## Pd5Co in P-62m, no. 189
PET-OMat-S (machine-learned potential) results
remark: without LO-TO splitting
ω_max(Γ): 215 1/cm